DFT results

Crystal, System, Method, "Average N–Ga bond length (4 bonds of the defect N, 64-site supercell, single k-point) [angstrom]"
ZB gallium(III) arsenide, "N substituting for As (N_{As}), 0 charge state, Td symmetry", HSE06 at r2SCAN's lattice, 2.076